Task: estimate the r2SCAN+rVV10 result for a surface Si atom (bonded to 3 Co and 3 Si, and to Al of the adsorbate; level with the adsorbate-free surface's top heavy atom) beside intact adsorbed AlEt3 on clean Si-Co-Si trilayer-terminated CoSi2(111) (coverage 0.91 per nm²) (remark: at best metastable, as a reacted form is lower).
Answer: minimum bond distance r_min(Si–Co) 2.22 Å, longest Si–Co bond 2.27 Å, min. Si-Si bond distance 2.56 Å, max. Si-Si bond distance 2.59 Å and d(Si–Al_ads) 2.56 Å